{"compound": "Y3BiO4SeS", "space_group": "#38", "method": "GGA-PBEsol", "S–neighbour distance averaged over the 20 closest atoms [angstrom]": 3.452}